Simulation summary

We ran r²SCAN+rVV10 on Be-doped rock-salt MgO (2 Be replacing Mg in 16 formula units) (one quasi-random cell, (001) film at 0% biaxial strain, space group Cm) (remark: not checked against measurements) and found that its mean bond length of Be is 1.627 Å, its shortest bond of Be is 1.595 Å, its effective coordination number of Be is 3, its largest displacement of Be from its ideal site is 0.78 Å, its mean bond length of Mg is 2.083 Å and its shortest bond of Mg is 1.988 Å.